First-principles data

compound & case & theory & closest phosphorus–oxygen distance, charge state +7 [Å] & phosphorus displacement from the lattice site in the +7 charge state [Å] \\
\hline
hafnon (hafnium silicate) & P replacing O (P_O) & DFT-r2SCAN & 1.50 & 1.46 \\